Computed values

Zn8Al8BiAs7S8 (Cm), (001) surface by r²SCAN (remark: may be polar) -> surface formation energy 0.77 J/m^2
sarcopside-type magnesium orthophosphate(20$\bar{1}$) by r²SCAN -> surface formation energy 0.75 J/m^2